First-principles data

Task: estimate the B3LYP-D4/C-PCM result for Si(OH)3-NHSiH3 (silicon nitride cluster model) + HF2⁻ in water at the first intermediate of Si-N cleavage (1 further explicit water, etchant at 1 mol/L, associative path; at this point: adduct).
Answer: Si–N distance to the leaving group 1.731 angstrom, Si–F bond distance (new bond) 1.753 angstrom and ∠(new bond, bond to LG) 89 °

Task: estimate the harmonic transition-state theory on RPBE//rev-vdW-DF2 result for the reaction Co(CO)3(NO)* → Co(CO)3* + NO* on Co/Si-terminated CoSi(100) precovered with 13.7 Si per nm² (1.17 nm² cell) (remark: an adsorbed state may be short-lived; the surface itself rearranges; may be too fast, as any rise to the separated fragments isn't counted).
Answer: 200 °C forward rate constant, log10(k/s⁻¹) 11.8, 300 °C forward rate constant, log10(k/s⁻¹) 12.0 and 400 °C forward rate constant, log10(k/s⁻¹) 12.1